Computed values

Ga2O3 with an amorphous structure, Ga atom (with a share of the trapped electrons; neighbours O at 1.92, 2.01, 2.01 and 2.11 Å; nearest metal Ga at 2.46 Å; 3.34 Å from the defect) at interstitial H (charge -1; as a hydroxyl; nearest metals Ga at 2.5 Å, Ga at 2.6 Å, Ga at 3.1 Å, Ga at 3.1 Å and Ga at 3.2 Å) by r2SCAN ΔSCF (remark: not checked against measurements; a learned potential made the glass; metals trap two of the electrons; includes a lasting rearrangement of the glass; without the cell's charged background, about 0.2 eV higher per unit of positive charge) → core-level Ga 2p binding-energy shift (relative to its element's mean in the defect-free film) -1.01 eV
Ag diffusion along the Σ17 (410)[001] symmetric tilt grain boundary in fcc Cu by PBEsol (remark: the same calculation in r2SCAN missed its lab check; may depend on the cell's width) → activation energy including any defect formation (along [001]) 1.45 eV, activation energy in the easiest direction minus the bulk's -0.47 eV, activation energy in the easiest direction minus the bulk's, plus the segregation energy -1.31 eV
alpha-cristobalite SiO2 (101) surface carrying 4.9 × 10¹⁴ single silanols/cm², band of the Si-O stretch of OH bonded to Si (2 modes per cell) at the reacting site after the step Hf-O-H* + SiH(NMe2)3 → Hf-O-SiH(NMe2)2* + HNMe2 (earlier: HfCl4 binds at O-H and loses Cl as HCl, then H2O replaces the grafted group's Cl with OH, releasing HCl (three times)), 1.6 nm² surface cell by r2SCAN+rVV10 (remark: the product may have lower forms) → mean length of the stretching bonds 1.613 Å, Cartesian force constant between the bond's two atoms (along the bond) 28.2 eV/Å², share of the named motion in the band 68 %
amorphous indium gallium oxide with an atomic In:Ga ratio of 1:1, O atom (bonded to 2 In and 1 Ga; 1.60 Å from the defect) at interstitial H (charge -1; as a hydroxyl; nearest metals Ga at 2.3 Å, Ga at 2.5 Å, In at 2.5 Å, In at 3.2 Å and In at 3.2 Å) by LAK on r2SCAN geometries (remark: such values missed their lab check; a learned potential made the glass; metals trap two of the electrons, and in HSE06 such forms are almost never as stable as charge +1; includes a lasting rearrangement of the glass; the sign means little, as η is near 1) → quadrupole coupling C_Q of ¹⁷O -2.58 MHz
wurtzite aluminium nitride (P63mc), manganese dopant on an aluminum site (Mn(Al)), charge 0, spin 2, about C3v symmetry, nucleus: Al with 4 N at 1.89 to 1.92 Å, 4.93 Å from the atom with the most spin by r2SCAN on HSE06 geometries → quadrupole coupling eQVzz/h of ²⁷Al 2.76 MHz, net spin on the atom (in its Voronoi cell) 0.000 electrons
reaction Co(tmeda)Cl2* → Co(CH3N(CH2)CH2CH2N(CH3)CH3)Cl2* + H* on Si-terminated CoSi2(111) precovered with 5.4 CH3 per nm², 1.49 nm² cell, tmeda: tetramethylethylenediamine by optB88-vdW//rev-vdW-DF2 (remark: the same calculation in rev-vdW-DF2 missed its lab check on clean surfaces' barriers; the surface itself rearranges; any barrier to entering the layer is left out) → energy of the transition state relative to the gas-phase reactant -0.90 eV
bare Rh(111), Si atom (bonded to O and 3 C) of intact adsorbed SiMe3(OH), coverage 1.01 per nm² by r2SCAN+rVV10 → bond length Si-O 1.70 Å, shortest bond length Si-C 1.85 Å, longest bond length Si-C 1.86 Å, height above the adsorbate-free surface's top heavy atom 3.5 Å
amorphous indium gallium oxide with an atomic In:Ga ratio of 1:2, O atom (bonded to 1 In and 2 Ga; 2.26 Å from the defect) at interstitial H (charge -1; as a hydroxyl; nearest metals Ga at 2.4 Å, In at 2.8 Å, Ga at 2.9 Å, Ga at 3.1 Å and Ga at 3.4 Å) by r2SCAN (remark: such values missed their lab check; a learned potential made the glass; metals trap two of the electrons, and in HSE06 such forms are almost never as stable as charge +1) → quadrupole coupling C_Q of ¹⁷O 5.25 MHz, field-gradient asymmetry η 0.58
cubic trinickel silicide (Ni3Si) (Pm-3m), tungsten dopant on a nickel site (W(Ni)) by RPBE on r2SCAN geometries (remark: not checked against measurements) → solution energy (against bulk W and bulk Ni) 1.67 eV
MgCp2 adsorbed on a free monolayer of WS2, not dissociated, surface concentration 0.72E14 cm-2 by r2SCAN+rVV10 → shortest nonbonded distance from adsorbate C to surface S 3.32 Å
monoclinic diarsenic triselenide, interstitial gold atom (Au(i)) by HSE06 (remark: a lower state may be missing; spin-orbit coupling matters here, and is left out; less sure for a partly filled d or f shell; a charge may not be stable; this method missed its lab check) → transition level above valence band (+3/+1) 0.02 eV, transition level below conduction band (+3/+1) 2.02 eV
4H-carborundum, complex formed by a beryllium dopant on a silicon site and a chlorine dopant on a carbon site (Be(Si)–Cl(C)), 4H polytype, charge 0, spin 1/2, on the hexagonal site of C and the quasi-cubic site of Si, about C1 symmetry, nucleus: Si with 4 C at 1.88 to 1.89 Å and 1 Si at 2.63 Å, 2.63 Å from the atom with the most spin by HSE06 (remark: rough, as it's sensitive to the k-mesh; the isotropic part lacks core polarization) → principal ²⁹Si hyperfine value (smallest in size) -36.2 MHz, principal ²⁹Si hyperfine value (middle in size) -36.4 MHz, principal ²⁹Si hyperfine value (largest in size) -40.6 MHz
gas-phase conversion of SiHCl2F to SiHClF2 via protonolysis by HF with release of HCl by PBE0-D3(BJ)//ωB97X-D3(BJ) (remark: the same calculation in ωB97M-V missed its lab check on activation energies) → activation enthalpy at 298 K (from separated reactants, singlet path) 95.0 kJ/mol
ALD surface step RuCl4* + Si* → RuCl3* + SiCl* on Ru(0001) with 11.8 nm⁻² of preadsorbed Si, supercell area of 1.02 nm² by rev-vdW-DF2 (remark: this method missed its lab check on clean surfaces' barriers; the layer has a lower arrangement that the search missed; the barrier may be too high, as the path starts above the reactants' lowest state; the surface itself rearranges; a lower path, on which other bonds change too, may exist; only an estimate, as no saddle converged) → energy of the transition state less that on the clean surface, both relative to the gas 1.92 eV
zinc blende AlN co-doped with 8.33% B and 8.33% Y on the cation sites, zero pressure, one Al40B4Y4N48 SQS by r2SCAN+rVV10 → mean Bader charge of Al 2.48 e, mean Bader charge of Y 1.94 e, mean Bader charge of B 2.15 e, mean Bader charge of N -2.41 e
aqueous PAA/HF oxidation of the Si-H bond, with SiH2(SiH3)-H as a cluster model of silicon, 3 more explicit waters, c(etchant) = 1 mol/L, etchant preassembled, oxidation in one step by ωB97M-V/C-PCM//B3LYP-D4 (remark: this method missed its lab check; the change with temperature is unreliable) → log10 of the Eyring rate per bond in s⁻¹ (80 °C, 1 mol/L of preassociated etchant) -10.7
β-Si3N4(0001) with 6.0 NH2 and 6.0 NH per nm², reaction N-SiH(NMe2)2* + NH3 + NH3 → N-SiH(NH2)(NMe2)* + HNMe2 + NH3 (co-reactant's ligand exchange; following N-H* + SiH(NMe2)3 → N-SiH(NMe2)2* + HNMe2; the grafted Si is bonded to one NH of the surface), 1.50 nm² cell by HSE06-D3(BJ)//r2SCAN+rVV10 (remark: not checked against measurements) → co-adsorption energy of both molecules before reaction (negative if bound) -0.68 eV, reaction energy (from the separated reactants to the separated products) 0.27 eV, reaction energy (from the separated reactants to the separated products, at the best site found) 0.07 eV, reaction energy (from the separated reactants to the adsorbed products, before desorption) -0.46 eV, desorption energy of both gaseous products 0.73 eV
SiO2 on Si0.75Ge0.25(001) strained to Si, O atom (bonded to 1 H at 1.05 Å and 2 Si at 1.72 to 1.73 Å; bonded to the added H; 4.2 Å into the amorphous SiO2 from the interface) at interstitial H (charge +1; 4.8 Å into the amorphous SiO2 from the interface) in a stack by r2SCAN ΔSCF on HSE06 geometries (remark: atoms' shifts narrowly missed their lab check; one small model of the interface; the alloy is an ordered stand-in) → core-level O 1s binding-energy shift (relative to the same atom without the defect) 3.11 eV
Sc/W co-substituted Pca2₁ ZrO2 (Sc on 6.25% of cation sites, W on 3.12% of cation sites), stress-free, one Zr29Sc2WO64 SQS, homogeneous ferroelectric reversal, oxygen shifting across the cation planes via the Pbcm phase by HSE06 on r2SCAN+rVV10 geometries (remark: not checked against measurements) → switching barrier 163.6 meV per formula unit
CH3CCH3 adsorbed on Mo/Si-terminated tetragonal MoSi2(110) by rev-vdW-DF2 → net Bader charge on the adsorbate -1.18 e, work function change on adsorption (one adsorbate per 1.25 nm²) -0.45 eV, highest harmonic wavenumber of the adsorbate 2960 cm-1
Mo3Si (Pm-3n), free-standing 0.74 nm thick (111) film, 11 atomic layers, both faces Si-terminated, 300 K, current along [10-1], by projection on atomic spheres by r2SCAN → share of the ballistic conductance (layer 7 from the top, Si) 0.3 %, share of the ballistic conductance (layer 8 from the top, Mo) 12.0 %, share of the ballistic conductance (layer 9 from the top, Si) 0.6 %, share of the ballistic conductance (layer 10 from the top, Mo) 27.0 %, share of the ballistic conductance (layer 11 from the top, Si) 1.3 %
monoclinic zirconium(IV) oxide (P21/c), complex formed by a carbon dopant on an oxygen site and a strontium dopant on a zirconium site (C(O)–Sr(Zr)), net charge +2, at the O lattice position having 3 Zr atoms 2.05 to 2.16 Å away by r2SCAN (remark: such values missed their lab check) → initial-state O 1s binding-energy shift from the perfect crystal (one atom 3.1 Å from the defect's centre) -0.21 eV, initial-state O 1s binding-energy shift from the perfect crystal (one atom 3.2 Å from the defect's centre) 2.74 eV, initial-state O 1s binding-energy shift from the perfect crystal (one atom 3.4 Å from the defect's centre, the lower in value of 2 sorts there) 0.27 eV, initial-state O 1s binding-energy shift from the perfect crystal (one atom 3.4 Å from the defect's centre, the higher in value of 2 sorts there) 0.56 eV, initial-state O 1s binding-energy shift from the perfect crystal (one atom 4.3 Å from the defect's centre) 0.69 eV, initial-state O 1s binding-energy shift from the perfect crystal (one atom 4.4 Å from the defect's centre) 0.55 eV
SnO2 (P42/mnm) at a substitutional I doping level of 5.7×10²⁰/cm³ (1.04% of O positions), neutral dopants repeated periodically, r2SCAN lattice constants of the undoped host, site symmetry m (C_s), SOC neglected by LAK on r2SCAN geometries (remark: not checked against measurements; another form is close in energy, and other methods may prefer it) → Fermi level above the conduction band edge (undoped host with as many electrons in rigid bands) 0.861 eV, density of states at the Fermi level (undoped host with as many electrons in rigid bands) 1.2e+21 per eV per cm³
diamond (111) capped by a monolayer of H, one on each top C, surface C atom (bonded to 3 C, and to O of the adsorbate; level with the adsorbate-free surface's top heavy atom) beside reacted atomic O (turned into OH (with H from the slab, on C)), adsorbed at an areal density of 1.14/nm² by HSE06 ΔSCF on r2SCAN+rVV10 geometries (remark: other products may be lower) → core-level C 1s binding energy (from the vacuum level of the adsorbate-free surface, calibrated to one measured line) 289.84 eV, core-level C 1s binding-energy shift (relative to the substrate's own line) 1.61 eV